{"compound": "K2NaGaAs2", "space_group": "Ibam", "method": "r2SCAN+rVV10", "bulk modulus B0 [GPa]": 26}
{"compound": "orthorhombic titanium aluminum silicide Ti4AlSi7", "space_group": "Pmm2", "method": "r²SCAN", "bulk modulus B0 [GPa]": 136}